Mg3CaSiN4 in #88; DFT (r2SCAN); enthalpy of formation: -1.20 eV atom⁻¹
WC-type osmium monoboride; phonons alone in PBEsol, at 300 K; electron mean free path λ (300 K): 13.5 nm
TiCaOF4 in #15; DFT (r2SCAN); computed minimum vertical gap between the valence and conduction bands: 3.72 eV
potassium calcium chloride (KCaCl3) in #160; hybrid DFT (HSE06); computed minimum vertical gap between the valence and conduction bands: 6.40 eV; density: 1.95 g cm⁻³; energy relative to competing phases: 44 meV atom⁻¹ [experiment: KCaCl3 (chlorocalcite, Pnma): density 2.155 g/cm³ (X-ray cell)]
TaLiO2 in #194; DFT (r2SCAN); magnetization M: 0.00 Bohr magnetons per atom
SrGeOSe2 in #19; hybrid DFT (HSE06); computed E_gap: 3.44 eV [experiment: band gap 3.16 eV (orthorhombic)]
La2Ge2NH in #160; DFT (r2SCAN); computed minimum vertical gap between the valence and conduction bands: 0.44 eV
Li3PO2S2 in P21/c; hybrid DFT (HSE06); computed minimum vertical gap between the valence and conduction bands: 5.01 eV
calcium bromide chloride (CaBrCl) in #29; r2SCAN+rVV10; V/N: 27.4 A^3/atom
SnSc3N in #221; DFT (r2SCAN); magnetization M: 0.00 Bohr magnetons per atom
Ru3MgLa2 in #166; DFT (r2SCAN); enthalpy of formation: -0.12 eV atom⁻¹
ClO2BF4 in #9; r2SCAN+D4; computed minimum vertical gap between the valence and conduction bands: 2.56 eV